Calculated properties

[r²SCAN] Ga6 N8 Sc1 Y1 in C2/m (remark: doubtful: the gap is so narrow that the bands may be inverted): hole mass (harmonic mean over directions) = 0.333 m_e
[GLLB-SC] ordered Mg0.5Cd0.5S in R-3m, -2.4% [11-20] uniaxial strain, lateral dimensions fixed: hole mass (harmonic mean over directions) = 0.806 m_e
[GLLB-SC] C2 Si1 Zr1 in P3m1 (remark: doubtful): hole mass (harmonic mean over directions) = 3.885 m_e
[GGA-PBE] Ca1 O6 Pb1 Ti1 Zr1 in Pm (remark: doubtful): hole mass (harmonic mean over directions) = 2.445 m_e
[GGA-PBE] ScYN2 in P3m1, on the lattice of ScInN2 (remark: doubtful): hole mass (harmonic mean over directions) = 2.362 m_e
[revPBE+D3(BJ)] SrGa2As2 in P21/c, -1% biaxial strain in the (001) plane: hole mass (harmonic mean over directions) = 0.559 m_e
[r²SCAN] ordered Zr0.25Ti0.75O2 in Immm, biaxially strained by -1% in the (001) plane: hole mass (harmonic mean over directions) = 2.212 m_e, energy relative to the unstrained cell = 4.792 meV/atom, mean in-plane stress, positive in tension = -6.654 GPa
[GGA-PBE] spinel magnesium orthogermanate: hole mass (harmonic mean over directions) = 0.949 m_e
[r²SCAN] GaAlN2 in P3m1: hole mass (harmonic mean over directions) = 0.695 m_e
[GGA-PBEsol] ordered Hf0.5Ti0.5O2 in P21 (remark: doubtful): hole mass (harmonic mean over directions) = 3.436 m_e
[MS2] Mg1 O6 Sn5 in P4mm: hole mass (harmonic mean over directions) = 1.310 m_e
[optB88-vdW] ordered In0.25Ga0.75Se in Cm, biaxially strained by -1.6% in the (100) plane: hole mass (harmonic mean over directions) = 0.252 m_e
[r2SCAN+D4] Al1 B1 Ba1 F2 O3 in P-62c (remark: doubtful: the differences between the cells may be largely numerical noise or rounding): hole mass (harmonic mean over directions) = 4.463 m_e
[GGA-PBE] Ga5 In2 P7 in R3m, +1.5% biaxial (0001) strain at constant perpendicular cell length: hole mass (harmonic mean over directions) = 0.183 m_e, energy relative to the unstrained cell = 4.950 meV/atom, mean in-plane stress, positive in tension = 2.404 GPa
[mBJ] ordered Sn0.5Ge0.5S2 in P-3m1: hole mass (harmonic mean over directions) = 0.954 m_e
[DFT-LDA] orthorhombic tin selenide in Pnma (remark: doubtful): hole mass (harmonic mean over directions) = 0.235 m_e; vs experiment: hole mass = 0.15 m_e (orthorhombic, distorted NaCl)